Computed values

N2/Rh(111) (methylcyclopentadienyl precoverage 1.9 nm⁻²), lateral cell area: 1.57 nm² | rev-vdW-DF2 | shortest N–Rh bond length between adsorbate and surface 1.90 Å | intramolecular N–N bond length of the adsorbed species 1.12 Å
sapphire (Al2O3), Mg_Al-C_O complex, net charge -1, spin quantum number 1, approx. C1 local symmetry | r2SCAN on HSE06 geometries (remark: such values missed their lab check; not corrected for spin contamination) | axial ZFS D_SS from the spin-spin interaction alone 22952 MHz | magnitude of the spin-spin contribution to the fine-structure parameter E 157 MHz